Q: What does WC give for InPtZr6 (Pm-3)?
A: The electronic DOS in a window of about ±0.2 eV centered on the Fermi energy is 1.169 states/eV per atom.

Q: What does LDA give for Ga2Au3B (Pmm2) (on the lattice of Ir3Ga2B)?
A: The electronic DOS in a window of about ±0.2 eV centered on the Fermi energy is 0.293 states/eV per atom.

Task: estimate the MS-PBEl result for ZnPt2Mg3Si2 (P3m1).
Answer: electronic DOS in a window of about ±0.2 eV centered on the Fermi energy 0.273 states/eV per atom

Task: estimate the r2SCAN result for LaZn2Si2 (P4/mmm) (on the lattice of Mg2LaSi2).
Answer: electronic DOS in a window of about ±0.2 eV centered on the Fermi energy 0.285 states/eV per atom, direction-averaged ω_p 4.524 eV, ħω_p,ab 4.690 eV, intraband plasma frequency ω_p (E ∥ c) 4.173 eV, directionally averaged resistivity–mean free path product 19.40 10⁻¹⁶ Ω m² and in-plane ρλ product 17.97 10⁻¹⁶ Ω m²